First-principles data

## amorphous SiO₂ surface bearing 4.1 OH groups per nm², H2 adsorbed on a full inhibitor layer of CF3COOH (bound by CF3COOH + OH* → C2O2F3* + H2O; 3.4 per nm²), supercell area of 1.45 nm²
transition-state theory on rev-vdW-DF2//r2SCAN+rVV10 results
remark: r2SCAN+rVV10 missed its lab check on layers' densities and losses; one patch of a glass that a learned potential made; the slab has a lower form
Arrhenius desorption activation energy of the intact molecule at 250 °C: 0.02 eV
log10 of the rate coefficient for molecular desorption in s⁻¹ at 150 °C: 12.4
log10 of the rate coefficient for molecular desorption in s⁻¹ at 250 °C: 12.5
log10 of the rate coefficient for molecular desorption in s⁻¹ at 350 °C: 12.5
log10 of the rate coefficient for molecular desorption in s⁻¹ at 450 °C: 12.5

## clean (0001) facet of Ru, bis(ethylcyclopentadienyl)ruthenium adsorbed on a full inhibitor layer of pinacolborane (bound by HBpin → BC6H12O2* + ½ H2; 2.5 per nm²), less one molecule per cell,, supercell area of 1.57 nm²
transition-state theory on r2SCAN+rVV10 results
remark: not checked against measurements; with estimated vibrations
Arrhenius desorption activation energy of the intact molecule at 250 °C: 0.84 eV
lg(A/s⁻¹) for desorption of the undissociated molecule, T = 250 °C: 18.5
log10 of the rate coefficient for molecular desorption in s⁻¹ at 150 °C: 8.5
log10 of the rate coefficient for molecular desorption in s⁻¹ at 250 °C: 10.4
log10 of the rate coefficient for molecular desorption in s⁻¹ at 350 °C: 11.7